Simulation summary

compound; space group; case; method; result
tetragonal Sr₂HfTiO₆ (1 0 0) surface; I4/m; 8.4 Å thick layer; PBEsol; ionization potential 6.16 eV
tetragonal In₃P₂Sb (1 0 0) surface; I4̄m2; 6.6 Å thick layer; PET-OMAD-S+D3(BJ) (machine-learned potential); surface energy 0.83 J/m2
alpha-Sc (0001) surface; -; 5.1 Å thick layer; PET-OMAD-S (machine-learned potential); surface energy 1.09 J/m2
rhombohedral Na₈HfO₆; R3̄; -; SevenNet-0 (machine-learned potential); bulk modulus 61 GPa